DFT results

## Zn<sub>2</sub>RhSc<sub>8</sub> (C2/m, No. 12)
r2SCAN results
elastic modulus c<sub>44</sub>: 48.7 GPa
elastic modulus c<sub>55</sub>: 14.1 GPa
elastic modulus c<sub>66</sub>: 47.7 GPa
elastic modulus c<sub>15</sub>: -0.8 GPa
elastic modulus c<sub>25</sub>: 1.3 GPa
elastic modulus c<sub>35</sub>: -2.2 GPa

## C<sub>13</sub>H<sub>7</sub>F<sub>4</sub>N (P2<sub>1</sub>, No. 4)
HSE06 results
calculated E<sub>g</sub>: 3.0 eV

## C<sub>28</sub>H<sub>24</sub>Co<sub>2</sub>N<sub>6</sub>O<sub>12</sub> (P-1, No. 2)
r2SCAN+rVV10 results
calculated E<sub>g</sub>: 2.0 eV

## C<sub>10</sub>H<sub>7</sub>N<sub>3</sub>O<sub>5</sub>Zn (Cc, No. 9)
r2SCAN+rVV10 results
elastic modulus c<sub>46</sub>: -1.3 GPa